DFT results

Q: What does r2SCAN with HSE06 band edges give for Ag in an interstitial position (Ag_i) in ordered Mg0.25Zn0.75Se (#215) (ordered structure, atoms exchanged with the bulk elements) (remark: a lower state may be missing; not checked against measurements)?
A: The energy of defect formation with the Fermi level at the gap centre is 1.45 eV and the favoured charge state with the Fermi energy at the middle of the band gap is 1 e.

Task: estimate the r2SCAN with HSE06 band edges result for a Cd atom occupying an In lattice site (Cd_In) in ordered In0.5Al0.5P (#115) (each chemical potential set to the energy per atom of the pure element) (remark: not checked against measurements).
Answer: energy of defect formation with the Fermi level at the gap centre 0.62 eV and favoured charge state with the Fermi energy at the middle of the band gap -1 e

Task: estimate the rev-vdW-DF2 with HSE06 band edges result for Te on Se's site in monoclinic As2Se3 (P21/c) (on the 4e site with 2 As neighbours at a mean 2.45 Å, with the pure elements as reservoirs) (remark: not checked against measurements).
Answer: energy of defect formation with the Fermi level at the gap centre 0.20 eV and favoured charge state with the Fermi energy at the middle of the band gap 0.00 e

Task: estimate the rev-vdW-DF2 with HSE06 band edges result for Ag on Ba's site in tetragonal BaTiO3 (P4mm) (with the pure elements as reservoirs) (remark: the perfect host is probably unstable at 0 K; not checked against measurements).
Answer: energy of defect formation with the Fermi level at the gap centre 6.99 eV and favoured charge state with the Fermi energy at the middle of the band gap -1 e

Q: What does rev-vdW-DF2 with HSE06 band edges give for a Mn atom occupying a Ge lattice site (Mn_Ge) in α-quartz GeO2 (each chemical potential set to the energy per atom of the pure element) (remark: not checked against measurements)?
A: The energy of defect formation with the Fermi level at the gap centre is 0.73 eV and the favoured charge state with the Fermi energy at the middle of the band gap is 1 e.